First-principles data

According to HSE06, 6H-Ba4Sb2O9 has a calculated band-gap energy of 4.70 eV.
At the HSE06 level, BaS2O7 [P-1] shows a calculated band-gap energy of 7.02 eV.
According to HSE06, CsCuAuBr6 [P1] has a calculated band-gap energy of 1.89 eV.
At the HSE06 level, Na2AgNiBr6 [P1] shows a calculated band-gap energy of 0.82 eV.